PbZnSe2 (No. 156) was studied in PET-OMat-S (machine-learned potential), where its elastic tensor component C11 equals 53.54 GPa, its elastic tensor component C12 equals 22.80 GPa, its elastic tensor component C13 equals 18.01 GPa, its elastic tensor component C33 equals 41.44 GPa and its elastic tensor component C44 equals -10.01 GPa.
2H-GaAs was studied in PBEsol+D3(BJ), where its bulk modulus B equals 71 GPa. When GaAs (cubic, F-43m) is measured, the bulk modulus is 75 GPa.
Within PBEsol, Bi3AsSeTe5 (No. 8) (on the lattice of Bi3SbSeTe5) is found to have a computed energy gap of 0.2 eV.
Within PBE+D3(BJ), W2Mo2Se7Te (P3m1) (-4.5% biaxial strain in the (0001) plane) is found to have a computed energy gap of 0.3 eV.
Within PBEsol, Pb2ZrTiO6 (No. 123) (remark: doubtful) is found to have a CBM effective mass of 0.77 m_0.
BaPbO2S (No. 123) (at 3 GPa) was studied in RPBE, where its computed energy gap equals 0.0 eV.
Within optB88-vdW, Li2NbBiO6 (No. 146) (+4.5% biaxial strain in the (0001) plane) is found to have an E(ε) − E(0) of 32.95 meV atom⁻¹ and a mean in-plane normal stress in the tension-positive convention of 8.774 GPa.
Within PBE, WAg (No. 65) is found to have a heat of formation of 0.7 eV per atom.
Within PBEsol, FeRhPtAl (Pmmm) is found to have a magnetic moment per atom of 0.9 μB per atom.
Mg2SSe (No. 160) was studied in LDA, where its cell volume per atom equals 24 Å³/atom.
Nb2S3Se (No. 6) was studied in PBE+D3(BJ) (remark: doubtful), where its DOS within ~0.4 eV of E_F equals 0.671 states/eV per atom.
Within PBEsol, Co5Pd (Cm) (no spin) is found to have a DOS within ~0.2 eV of E_F of 2.864 states/eV per atom and a ΔE vs. the FM-initialized calculation of 257.6 meV per Co atom.
Within MACE-MPA-0 (machine-learned potential), cubic SrZrO3 (+3% biaxial strain in the (111) plane, other dimensions held) is found to have an E(ε) − E(0) of 27.72 meV atom⁻¹ and a mean in-plane normal stress in the tension-positive convention of 9.346 GPa.
HfReS2Te2 (Imm2) (+2% biaxial strain in the (001) plane) was studied in PBE, where its cell volume per atom equals 25 Å³/atom.
tuite (Ca3P2O8) was studied in PBEsol, where its heat of formation equals -3.0 eV per atom. Experimentally, Ca3P2O8 (whitlockite, R3c) has a formation enthalpy of -986.2 kcal/mol (298 K).
Al2NP (No. 166) (-0.75% uniaxial strain along [1-100]) was studied in PBEsol, where its cell volume per atom equals 12 Å³/atom.